| Formula | Symmetry | System | Functional | Remark | Result |
|---|---|---|---|---|---|
| Ti6CBi2 | I4/mmm | (101) surface, 4.8 Å film | HSE06 | doubtful | calculated minimum direct band gap 0.497 eV |
| InAlP2 | Pm | Mg_In defect (site 3 of 3), 1 in every 6 substituted | r²SCAN | - | substitutional energy 0.4 eV |
| Ru7CuAl6 | P4/mmm | Ge_Al defect (site 2 of 3), doped with 16.7% germanium | BEEF-vdW | - | N(E) within ~0.4 eV of EF 0.839 states/eV per atom |
| LaIrRhSnP (100) | P4/nmm | film thickness 8.2 Å | r²SCAN | - | mean distance to the closest neighbouring atom 2.568 Å; z_max − z_min of the slab's atomic positions 7.068 Å; smallest interatomic separation 2.298 Å |
| RuB (100) | I41md | film thickness 8.5 Å | r²SCAN | - | calculated VBM–CBM gap 0.0 eV |
| Ag2CuTiS4 | I-42m | Cr_Ti defect, 1 in every 4 substituted | PBEsol | - | N(E) within ~0.4 eV of EF 0.460 states/eV per atom |
| TaWS3Se | Pm | atomically thin sheet, 3-layer stack | r2SCAN+D3(BJ) | doubtful | vacuum work function 5.7 eV |
| Ta2VO6 (100) | P42/mnm | film thickness 9.5 Å | r²SCAN | not the ground state | mean distance to the closest neighbouring atom 1.936 Å; z_max − z_min of the slab's atomic positions 9.348 Å; smallest interatomic separation 1.811 Å |